Formula & Space group & System & Functional & Remark & Result \\
\hline
2H-WS2 & P63/mmc & Cl on S's site next to Ta on W's site, 2H polytype, at the measured lattice, charge 0, atom: Ta with 5 S at 2.42 to 2.43 Å and 1 Cl at 2.50 Å, part of the defect & r2SCAN & - & Bader charge of Ta (ground state) 1.71 e \\
OH-terminated amorphous SiO₂ (4.1 OH nm⁻²) & - & band of the antisymmetric C-H stretch of CH3 bonded to N (the higher in wavenumber of 2 such; 2 modes per cell) at the reacting site before the step O-H* + (O)2Hf(C5H5)(NMe2)* → (O)3Hf(C5H5)* + HNMe2 (earlier: HfCp(NMe2)3 binds at O-H and loses NMe2 as HNMe2, then the grafted group loses NMe2 as HNMe2 to another O-H), cell area 1.5 nm² & rev-vdW-DF2 & one small patch, and a learned potential made the glass & mean length of the stretching bonds 1.104 Å \\